Calculations on an In atom (bonded to 5 O; 2.06 Å from the defect) at an O vacancy (charge +2; the missing O was bonded to 1 In, 1 Ga and 1 Zn; nearest metals In at 2.1 Å, Ga at 2.3 Å, Zn at 2.4 Å, In at 3.0 Å and In at 3.4 Å) in amorphous InGaZnO4 with r2SCAN (remark: such values missed their lab check, which had only other elements; a learned potential made the glass) yield a quadrupole coupling C_Q of ¹¹⁵In of -76 MHz and a field-gradient asymmetry η of 0.86.